Computed values

compound & symmetry & system & functional & remark & result \\
\hline
HfO2 & Pca21 & Mg on Hf's site next to Si on Hf's site, charge -1, spin 1/2, about C1 symmetry, nucleus: O with 1 Mg at 2.03 Å and 2 Hf at 2.04 to 2.11 Å, 2.98 Å from the atom with the most spin & PBEsol on HSE06 geometries & this charge is never the stable one; the electron may be partly the host's own & isotropic ¹⁷O hyperfine coupling a -3.87 MHz; axial ¹⁷O hyperfine coupling b (A∥ = a + 2b) -5.28 MHz; quadrupole coupling eQVzz/h of ¹⁷O 1.17 MHz; net spin on the atom (in its Voronoi cell) 0.033 electrons \\
Ir(111), with a quarter layer of O in fcc hollows (2×2) & - & C atom (bonded to 3 H and N; one of 2 alike) of intact adsorbed SiH3(NMe2), coverage 0.98 per nm² & r²SCAN+rVV10 & at best metastable, as a reacted form is lower & shortest bond length C-H 1.09 Å; longest bond length C-H 1.10 Å; bond length C-N 1.49 Å; height above the adsorbate-free surface's top heavy atom 1.8 Å \\
alpha-Al$_{2}$O$_{3}$ & - & Ir substitutional on Al, charge +2, spin 1, about C1 symmetry, nucleus: Al with 6 O at 1.79 to 2.12 Å, 2.89 Å from the atom with the most spin & HSE & the isotropic part lacks core polarization & principal ²⁷Al hyperfine value (smallest in size) 3.89 MHz; principal ²⁷Al hyperfine value (middle in size) 4.14 MHz; principal ²⁷Al hyperfine value (largest in size) 7.19 MHz \\
bare Co(0001) & - & surface Co atom (bonded to 9 Co, and to 2 C of the adsorbate; 0.1 Å above the adsorbate-free surface's top heavy atom; one of 3 alike) beside intact adsorbed thiophene, coverage 1.19 per nm² & RPBE ΔSCF on r²SCAN+rVV10 geometries & its lab check passed, but had no case like this; at best metastable, as a reacted form is lower; about the mean of a spin-split line & core-level Co 2p3/2 binding-energy shift (relative to the substrate's own line) -0.06 eV \\
the gas-phase protolysis MoO(CH3O)3Cl + CH3OH → MoO(CH3O)4 + HCl & - & - & ωB97M-V//ωB97X-D3(BJ) & this method missed its lab check on activation energies; the saddle lies below the separated products & activation enthalpy at 298 K (from separated reactants, singlet path) 0.3 kJ/mol \\
HBr/anatase-TiO$_{2}$(001) (coverage 5.5 nm⁻², clean starting surface) & - & 1.28 nm² slab cell & r²SCAN+rVV10 & a rebuilt layer, which a real surface needn't reach; from a provisional projection; the starting surface has a lower form & mean Br-Ti ICOHP (added Br bonded to 1 Ti) -3.37 eV; mean Br-Ti bond order ICOBI (added Br bonded to 1 Ti) 0.75 \\
the aqueous equilibrium [Hf(C3H2O4)(H2O)6]²⁺ ⇌ [Hf(C3H2O4)(OH)(H2O)5]⁺ + H⁺ & - & ligand, in any protonation state: malonate & PBE0-D3(BJ)/SMD//B3LYP-D4 with 12 explicit outer waters & the same calculation in ωB97M-V/SMD missed its lab check; the method's mean absolute error on like measurements is 2.2 log units & pKa at 25 °C 2.8 \\
HfZrO4 & Pc & Al on Zr's site next to N on O's site, polar orthorhombic phase, Hf and Zr in alternate (001) planes, charge +3, spin 1/2, on the O site with 1 Hf and 2 Zr at a mean 2.11 Å, about C1 symmetry, nucleus: O with 1 Al at 1.90 Å, 1 Zr at 2.16 Å and 2 Hf at 2.22 to 2.27 Å, 2.59 Å from the atom with the most spin & HSE & - & principal ¹⁷O hyperfine value (smallest in size) 1.34 MHz; principal ¹⁷O hyperfine value (middle in size) 1.57 MHz; principal ¹⁷O hyperfine value (largest in size) -4.89 MHz; core-polarization part of the isotropic ¹⁷O hyperfine coupling 1.40 MHz \\
the reaction SiHI2* → SiI2* + H* on Si-terminated Mo3Si(110) precovered with 14.8 F per nm² & - & 1.35 nm² cell & harmonic transition-state theory on rev-vdW-DF2 & this method missed its lab check on clean surfaces' barriers; the surface itself rearranges; the layer rearranges into a higher form than its reference, and a lower one may exist; the layer has a lower arrangement that the search missed; may include a further rebuilding of the surface & log10 of the forward rate constant in s⁻¹ (200 °C) 8.8; log10 of the forward rate constant in s⁻¹ (300 °C) 9.5; log10 of the forward rate constant in s⁻¹ (400 °C) 10.0 \\
NiSi & Pnma & Pt_Ni + H_i defect complex, MnP structure type, 96-site supercell model, r = 2.18 Å, 1 common host neighbor, H next to 2 Ni and 2 Si & r²SCAN & - & change in the relaxation volume on pairing 0.6 Å³; largest displacement of a host atom 0.21 Å; Bader charge of Pt -1.54 e; shortest Pt-Si distance 2.39 Å; displacement of Pt off the lattice site 0.07 Å; Bader charge of H -0.39 e \\
WS$_{2}$ & - & recoil event initiated on the tungsten sublattice, 2H, PKA with 6 S neighbours, 150 atoms, T = 0 K, r2SCAN+rVV10 lattice, direction [-1 0.5 0.5 0.29], 24° from the closest bond vector, passing 1.0 Å from the S atom 2.2 Å ahead, one run with E$_{PKA}$ = 20.6 eV & r²SCAN molecular dynamics & - & kinetic energy of the struck atom (at 92.96 fs) 2.50 eV; kinetic energy of the struck atom (at 141.52 fs) 0.82 eV; kinetic energy of the struck atom (at 210.48 fs) 0.55 eV; kinetic energy of the struck atom (at 313.69 fs) 0.08 eV; kinetic energy of the struck atom (at 472.55 fs) 0.04 eV; kinetic energy of the struck atom (at 706.11 fs) 0.18 eV \\
amorphous oxide of In and Ga in the atomic ratio 2:1 & - & O atom (bonded to 3 In; 3.04 Å from the defect) at an O vacancy holding one H (charge -1; as H on metal; the missing O was bonded to 1 In and 2 Ga; nearest metals In at 1.5 Å, Ga at 2.1 Å, Ga at 2.1 Å, In at 3.2 Å and Ga at 3.4 Å) & r²SCAN & such values missed their lab check; a learned potential made the glass; the structure isn't a minimum in HSE06; it may ionize in a larger cell; metals trap two of the electrons, and in HSE06 such forms are almost never as stable as charge +1 & quadrupole coupling C_Q of ¹⁷O 4.62 MHz; field-gradient asymmetry η 0.08 \\
clean In$_{0.5}$Ga$_{0.5}$As(110) slab & - & surface Ga atom (bonded to 3 As, and to F of the adsorbate; 0.4 Å below the adsorbate-free surface's top heavy atom) beside reacted XeF2 (split into Xe (with no bond to the surface), F (on Ga) and F (on As)), areal coverage of 0.69 per square nanometer & r²SCAN ΔSCF on r²SCAN+rVV10 geometries & its lab check passed, but had no case like this; the alloy is an ordered stand-in; its calibration, in a metal, may not carry over; other products may be lower & core-level Ga 2p3/2 binding energy (from the vacuum level of the adsorbate-free surface, calibrated to one measured line) 1121.66 eV \\
dissociation of Rh(acac)(CO)$_{2}$* into Rh(CO)$_{2}$* and acac* on Rh(211) holding 7.9 O adatoms per nm² & - & 1.78 nm² cell, acac: acetylacetonate & r²SCAN+rVV10//rev-vdW-DF2 & the same calculation in rev-vdW-DF2 missed its lab check on clean surfaces' barriers; the surface itself rearranges; DFT didn't follow the whole path; the slab's lower magnetic state isn't used; it binds differently on the clean surface & energy of the transition state less that on the clean surface, both relative to the gas 3.02 eV \\
gas-phase dissociative ionization e⁻ + SnMe3(GeH3) → SnMe2(GeH3) + CH3⁺ + 2 e⁻ & - & - & CCSD(T)//ωB97X-D3(BJ) & not checked against measurements & thermochemical threshold energy at 0 K 12.74 eV \\
4H-SiC & P63mc & Au on Si's site, 4H polytype, charge +1, spin 1, on the hexagonal site of Si, about Cs symmetry, nucleus: C with 4 Si at 1.88 to 1.89 Å, 6.38 Å from the atom with the most spin, mean of 3 alike & r²SCAN on HSE06 geometries & the ground state is unsure & net spin on the atom (in its Voronoi cell) 0.037 electrons \\
Zn_5 on θ-TaN(0001) terminated by 1 ML NH at the next N sites & - & lowest-energy structure found, unreacted with the surface & r²SCAN+rVV10 & this method missed its lab check; a larger cell may hold a lower, longer shape; the program warned about an electronic state; the slab's magnetism may be an artefact; an idealized termination & binding energy per atom against isolated adatoms (positive if bound) 0.46 eV; energy to detach one atom as an isolated adatom 0.63 eV; energy per atom relative to the bulk metal 1.02 eV; binding energy per atom against free atoms (positive if bound) 0.67 eV \\
unmodified GaN (10$\bar{1}$0) surface & - & ordered monolayer of the amine C10H6F17N (R-NH2 → RNH2*, R = 1H,1H,2H,2H-perfluorodecyl) & optB88-vdW on rev-vdW-DF2 geometries & this kind of calculation missed its lab check; at one density or more, protons moved, so the layer isn't quite the equation's product & packing density with the lowest energy per molecule (out of 2.03, 2.43 and 3.04) 2.03 molecules/nm² \\
GaF3(01-12) at its sixfold site & - & reaction Ga* + 3 F* + 3 C2H6(g) → Ga vacancy + Ga(C2H5)3(g) + 3 HF(g) at a top Ga atom (originally bonded to 6 F), 2.01 nm² cell & rev-vdW-DF2//r²SCAN+rVV10 & r2SCAN+rVV10 missed its lab check on which materials etch & overall reaction energy per atom removed 6.61 eV \\
TiSi$_{2}$ & Fddd & zirconium atoms randomly occupying titanium lattice sites, Ti-site fraction 74%, overall site fraction 24.8/100, no phonons, direction-averaged & r²SCAN + Kubo-Greenwood on PBEsol geometries & over 15% unsure, as the sampled cells differ; the extrapolation to zero broadening is over 20% unsure; unreliable and perhaps mostly an artifact, as the method gives even the perfect crystal a sizable resistivity & residual resistivity 3.9 μΩ cm; residual resistivity per defect concentration 0.16 μΩ cm per % of sites \\
amorphous oxide of Ga and Zn in the atomic ratio 1:1 & - & O atom (neighbours Ga at 1.82 Å (which has 4 O), Ga at 1.86 Å (4 O), Zn at 1.93 Å (3 O); 2.8 Å from the defect) at an O vacancy holding one H (charge +1; as H on metal; the missing O was bonded to 2 Ga and 1 Zn; nearest metals Ga at 1.8 Å, Zn at 2.0 Å, Ga at 3.1 Å, Ga at 3.5 Å and Zn at 3.6 Å) & HSE06 on r²SCAN geometries & such values missed their lab check; a learned potential made the glass & quadrupole coupling C_Q of ¹⁷O 5.67 MHz; field-gradient asymmetry η 0.23 \\
OH-terminated α-cristobalite SiO$_{2}$(101) with 4.9 OH nm⁻² as single silanols & - & reaction O-H* + Sn(OMe)4 → O-Sn(OMe)3* + MeOH (first ligand exchange), A$_{cell}$ = 1.63 nm² & r²SCAN+rVV10 & - & highest occupied level of the slab (after the step, with any gaseous product gone, relative to vacuum) -6.86 eV; lowest unoccupied level of the slab (after the step, with any gaseous product gone, relative to vacuum) -2.84 eV; change in the cell's outward dipole (after the step, with any gaseous product gone, from the surface before the step) 0.35 e Å \\
amorphous SiO$_{2}$ with an orthorhombic Hf$_{0.5}$Zr$_{0.5}$O$_{2}$(100) overlayer & - & Zr atom (bonded to 1 H at 1.88 Å and 8 O at 2.11 to 2.62 Å; bonded to the added H; 4.0 Å into the orthorhombic Hf0.5Zr0.5O2 from the interface) at interstitial H (charge -1; 4.2 Å into the orthorhombic Hf0.5Zr0.5O2 from the interface) in a stack & PBEsol ΔSCF on HSE06 geometries & atoms' shifts narrowly missed their lab check; one small model of the interface; the alloy is an ordered stand-in & core-level Zr 3d binding-energy shift (relative to the mean line inside the orthorhombic Hf0.5Zr0.5O2 without the defect) -0.41 eV; initial-state part of the Zr 3d shift (relative to the mean line inside the orthorhombic Hf0.5Zr0.5O2 without the defect) -0.22 eV; final-state (screening) part of the Zr 3d shift (relative to the mean line inside the orthorhombic Hf0.5Zr0.5O2 without the defect) -0.19 eV \\
amorphous In-Zn oxide (In:Zn = 1:2) & - & O atom (bonded to 1 In and 3 Zn at 1.94 to 2.10 Å) (the lower in coupling of 2 such), defect-free, quenched sample 4 & r²SCAN & such values missed their lab check; a learned potential made the glass & quadrupole coupling C_Q of ¹⁷O -3.26 MHz; field-gradient asymmetry η 0.78 \\
rutile SnO$_{2}$ & - & N diffusing interstitially, path: the lowest for long-range travel along one line, charge +3 & r²SCAN & not checked against measurements & migration barrier at a hydrostatic volume change of -1.5% 0.602 eV; migration barrier at a hydrostatic volume change of +1.5% 0.708 eV; migration barrier at -2% biaxial strain in the (001) plane 0.562 eV; migration barrier at +2% biaxial strain in the (001) plane 0.693 eV; migration barrier at -1% strain under uniaxial stress along [100] in the most favourable orientation 0.662 eV; migration barrier at +1% strain under uniaxial stress along [100] in the most favourable orientation 0.679 eV \\
amorphous 1:3:6 indium-gallium-zinc oxide & - & H atom (of a hydroxyl; nearest O at 0.988 and 1.68 Å; its O has Zn at 1.94 Å (which has 5 O), In at 2.19 Å (4 O), Ga at 2.32 Å (5 O)) at interstitial H (charge -1; as a hydroxyl; nearest metals Zn at 2.4 Å, Zn at 2.4 Å, Ga at 2.6 Å, In at 2.7 Å and Ga at 3.0 Å) & r²SCAN & such values missed their lab check, which had only other elements; a learned potential made the glass; metals trap two of the electrons, and in HSE06 such forms are almost never as stable as charge +1; includes a lasting rearrangement of the glass & quadrupole coupling C_Q of ²H 0.215 MHz; field-gradient asymmetry η 0.04 \\
amorphous InGaZnO4 & - & Zn atom (neighbours O at 1.97, 2.01, 2.16 and 2.18 Å; nearest metal Ga at 2.68 Å; 1.9 Å from the defect) at an O vacancy holding one H (charge 0; as H on metal; the missing O was bonded to 1 In, 1 Ga and 1 Zn; nearest metals Ga at 1.9 Å, Zn at 1.9 Å, In at 2.5 Å, Ga at 2.6 Å and In at 2.9 Å) & r²SCAN & not checked against measurements; a learned potential made the glass; it may ionize in a larger cell; the isotropic part lacks core polarization; this form is never the stable one in HSE06 & isotropic ⁶⁷Zn hyperfine coupling 123 MHz; principal ⁶⁷Zn hyperfine value (smallest in size) 114 MHz; principal ⁶⁷Zn hyperfine value (middle in size) 116 MHz; principal ⁶⁷Zn hyperfine value (largest in size) 139 MHz \\
(CH$_{3}$)$_{3}$CNH$_{2}$* → CH$_{3}$C(CH$_{2}$)(CH$_{3}$)NH$_{2}$* + H* on Ru(0001) precovered with 4.9 C$_{2}$H$_{5}$/nm² & - & slab cell with a surface area of 1.02 nm² & RPBE//rev-vdW-DF2 & the layer has a lower arrangement that the search missed; the layer rearranges into a higher form than its reference, and a lower one may exist; the search may have missed a lower arrangement of the layer & energy of the transition state less that on the clean surface, both relative to the gas 1.72 eV \\
diamond-cubic Ge & Fd-3m & B on Ge's site next to S on Ge's site, in its lowest form at each charge & HSE & - & change in formation energy at a hydrostatic volume change of -1.5% (charge 0) -134 meV; change in formation energy at a hydrostatic volume change of +1.5% (charge 0) 125 meV; change in formation energy at -2% biaxial strain in the (001) plane in the most favourable orientation (charge 0) -298 meV; change in formation energy at +2% biaxial strain in the (001) plane in the most favourable orientation (charge 0) 135 meV; change in formation energy at -1% strain under uniaxial stress along [110] in the most favourable orientation (charge 0) -92 meV; change in formation energy at +1% strain under uniaxial stress along [110] in the most favourable orientation (charge 0) -11 meV \\
Si(001)/SiO$_{2}$ interface & - & Si dangling bond (backed by three Si, a model of the Pb1 centre) near the interface, 0.6 Å into the Si from interface 2, total charge 0, reaction: Si-H + H2S → Si-SH + H2 & RPBE & one path at one site in one model; the reactants have a lower arrangement; not checked against measurements & forward barrier 1.23 eV; reaction energy (final less initial state) -0.51 eV \\
aqueous oxidation of the Si-Si bond of Si(OH)-Si at a corner of a ten-atom cage cut from silicon and capped with H, as on a (111) face (a cluster model of silicon) by H2O2 with F⁻ & - & 3 additional explicit water molecules, 1 M preassociated etchant, stepwise oxidation & r²SCAN-D4/SMD//B3LYP-D4 & this method missed its lab check; the change with temperature is unreliable & log10 of the Eyring rate per bond in s⁻¹ (80 °C, 1 mol/L of preassociated etchant) 3.7 \\
amorphous In-Ga-Zn oxide (In:Ga:Zn = 1:3:2) & - & Ga atom (bonded to 4 O; 2.82 Å from the defect) at interstitial H (charge -1; as a hydroxyl; nearest metals Ga at 2.3 Å, Zn at 2.4 Å, Zn at 2.7 Å, In at 2.8 Å and Ga at 2.8 Å) & r²SCAN & not checked against measurements; a learned potential made the glass; metals trap two of the electrons, and in HSE06 such forms are almost never as stable as charge +1; includes a lasting rearrangement of the glass; without the cell's charged background, about 0.2 eV higher per unit of positive charge; with the core hole its sign may differ & initial-state Ga 1s binding-energy shift (relative to its element's mean in the defect-free film) 0.19 eV; initial-state Ga 1s binding-energy shift (relative to the same atom without the defect) 0.23 eV \\